TiV2Ru (space group F-43m, No. 216) / HSE06 / lowest optical phonon at the zone centre (negative if imaginary) 211.8 cm⁻¹
CaIn2Se4 (space group I422) / LDA / lowest optical phonon at the zone centre (negative if imaginary) 45.54 cm⁻¹